Task: estimate the r²SCAN+rVV10 result for the (02-21) surface of Sb2AsTe (R-3m).
Answer: surface energy 0.27 J/m2

Q: What does r²SCAN give for the (10-12) surface of Y3Ga3Al2SnO14 (P321)?
A: The surface energy is 1.77 J/m2.

Q: What does r²SCAN give for the (201) surface of ScRuB2 (Pnma)?
A: The surface energy is 2.54 J/m2.

Task: estimate the r²SCAN+rVV10 result for the (101) facet of AgCd2AlSe4 (I-42m, tetragonal).
Answer: surface energy 0.52 J/m2

Q: What does r²SCAN+rVV10 give for the (001) surface of Cu2MgSiTe3S (Cm)?
A: The surface energy is 0.46 J/m2.

Task: estimate the r²SCAN result for the (10-10) facet of Hf2ZrN (P6_3/mmc, hexagonal).
Answer: surface energy 1.84 J/m2

Q: What does r²SCAN+rVV10 give for the (100) facet of HgSb2 (I4_122, tetragonal)?
A: The surface energy is 0.44 J/m2.

Q: What does r²SCAN give for the (331) facet of face-centered cubic Zr?
A: The surface energy is 1.73 J/m2.
Experiment gives Zr (α (hcp), P63/mmc) a mean surface energy of 1.9 J/m².

Task: estimate the r²SCAN result for the (110) facet of MgFeGaO4 (P4_122, tetragonal) (remark: may be polar).
Answer: surface energy 1.68 J/m2

Task: estimate the r²SCAN result for the (411) facet of CdAs2 (I4_122, tetragonal).
Answer: surface energy 0.55 J/m2

Q: What does r²SCAN+rVV10 give for the (401) surface of PrPd2Sn4 (Cmcm)?
A: The surface energy is 1.11 J/m2.

Task: estimate the r²SCAN+rVV10 result for the (221) facet of Ti3Zn2O (P4_132, cubic).
Answer: surface energy 2.18 J/m2